DFT results

Compound & Case & Functional & Remark & Mean Z*$_{aa}$(O) [e] & ⟨Z*$_{bb}$⟩ of O [e] & Average Born effective charge of O along the c axis [e] \\
\hline
La/Li-substituted SrZrO$_{3}$ in the perovskite structure (1 Sr-site La and 1 Sr-site Li per 8 f.u.) & min-energy config. found, stress = 0, SG Pm, axes a$_{pc}$ ≤ b$_{pc}$ ≤ c$_{pc}$ & PBEsol on r2SCAN+rVV10 geometries & not checked against measurements & -2.81 & -2.78 & -2.77 \\